Computed values

When Ag3BiCd2O6 in C2/m is calculated with DFT-r2SCAN, the phonon free energy at 50 K is 48 meV per atom, the phonon free energy at 100 K is 43 meV per atom, the phonon free energy at 200 K is 26 meV per atom, the phonon free energy at 298 K is 0.0 meV per atom, the phonon free energy at 600 K is -119 meV per atom and the phonon free energy at 1000 K is -334 meV per atom.